{"formula": "KGaS2 (potassium gallium disulfide)", "sg": "No. 122", "case": "wavelength: 1064", "xc": "crystal optics for second-harmonic generation (PBE's bands, shifted to HSE06's gap)", "birefringence at 1064 nm": 0.052, "shortest phase-matched second-harmonic wavelength [nm]": 656}
{"formula": "KNaAgPS4", "sg": "No. 82", "case": "wavelength: 1064", "xc": "crystal optics for second-harmonic generation (r2SCAN's bands, shifted to HSE06's gap)", "birefringence at 1064 nm": 0.062, "shortest phase-matched second-harmonic wavelength [nm]": 563}
{"formula": "chalcopyrite lithium aluminum ditelluride", "case": "wavelength: 1064", "xc": "crystal optics for second-harmonic generation (r2SCAN's bands, shifted to HSE06's gap)", "birefringence at 1064 nm": 0.059, "shortest phase-matched second-harmonic wavelength [nm]": 806}
{"formula": "BaCaIrH7", "sg": "No. 156", "case": "wavelength: 1064", "xc": "crystal optics for second-harmonic generation (PBE's bands, shifted to HSE06's gap)", "birefringence at 1064 nm": 0.057, "shortest phase-matched second-harmonic wavelength [nm]": 579}
{"formula": "SrGeN2", "sg": "No. 122", "case": "wavelength: 1064", "xc": "crystal optics for second-harmonic generation (r2SCAN's bands, shifted to HSE06's gap)", "birefringence at 1064 nm": 0.103, "shortest phase-matched second-harmonic wavelength [nm]": 442}
{"formula": "Ag2ThF6", "sg": "No. 189", "case": "wavelength: 1064", "xc": "crystal optics for second-harmonic generation (r2SCAN's bands, shifted to HSE06's gap)", "birefringence at 1064 nm": 0.007, "shortest phase-matched second-harmonic wavelength [nm]": 891}
{"formula": "cubic lanthanum oxide fluoride", "sg": "No. 216", "case": "wavelength: 1064", "xc": "crystal optics for second-harmonic generation (r2SCAN's bands, shifted to HSE06's gap)", "birefringence at 1064 nm": 0.000}
{"formula": "monoclinic GeP", "sg": "C2/m", "xc": "an independent-particle absorption spectrum (r2SCAN+rVV10, shifted to G0W0's gap)", "birefringence at 1064 nm": 0.056, "real part of the complex refractive index at 1064 nm": 3.49, "calculated blueshift of the optical absorption onset from the electronic band gap [eV]": 0.48}
{"formula": "Sr2(BH4)I3", "sg": "No. 156", "case": "wavelength: 1064", "xc": "crystal optics for second-harmonic generation (r2SCAN's bands, shifted to HSE06's gap)", "birefringence at 1064 nm": 0.007}
{"formula": "CaAlSiN3", "sg": "Cm", "case": "wavelength: 1064", "xc": "crystal optics for second-harmonic generation (r2SCAN's bands, shifted to HSE06's gap)", "birefringence at 1064 nm": 0.036, "shortest phase-matched second-harmonic wavelength [nm]": 575}
{"formula": "α-SnSe", "sg": "Pnma", "xc": "an independent-particle absorption spectrum (r2SCAN, shifted to G0W0's gap)", "birefringence at 1064 nm": 0.694, "real part of the complex refractive index at 1064 nm": 4.71, "calculated blueshift of the optical absorption onset from the electronic band gap [eV]": 0.19, "experiment": "refractive index 3.9 (orthorhombic distorted rock salt, 300 K)"}
{"formula": "TlNO3 (thallium mononitrate)", "sg": "No. 160", "case": "wavelength: 1064", "xc": "crystal optics for second-harmonic generation (r2SCAN's bands, shifted to HSE06's gap)", "birefringence at 1064 nm": 0.238, "shortest phase-matched second-harmonic wavelength [nm]": 282}
{"formula": "zinc-blende InP", "sg": "F-43m", "xc": "an independent-particle absorption spectrum (r2SCAN+rVV10, shifted to G0W0's gap)", "birefringence at 1064 nm": 0.000, "real part of the complex refractive index at 1064 nm": 3.15, "calculated blueshift of the optical absorption onset from the electronic band gap [eV]": 0.04, "experiment": "refractive index 3.45 (at the band-gap energy)"}